CoAgAl2 (P4/mmm), (110) surface, 4.0 Å film / DFT-PBEsol / work function: 4.59 eV
Hf<sub>2</sub>VC<sub>3</sub> (No. 12), (100) facet, 6.8 Å slab / DFT-PBE / work function: 3.88 eV